Simulation summary

[HSE06] nitrogen on the oxygen site with added hydrogen near the interface of a-SiO2 on a-InGaZnO4, 6.3 Å into the amorphous InGaZnO4 from interface 2 (remark: one site in one model; a metastable level; the glass itself may hold the carrier; the passivant doesn't stay bonded at the defect; includes a wider rearrangement of the stack; an unsure charge correction; this method missed its lab check): (+6/+5) charge transition level above the a-InGaZnO4 VBM = 2.09 eV, (+5/+4) charge transition level above the a-InGaZnO4 VBM = 1.95 eV, (+4/+3) charge transition level above the a-InGaZnO4 VBM = 1.95 eV, (+3/+2) charge transition level above the a-InGaZnO4 VBM = 1.86 eV